Formula & Symmetry & Theory & Enthalpy of formation [eV per atom] \\
\hline
CoTe₆Br₃ & R-3c, rhombohedral & PBE & -0.23 \\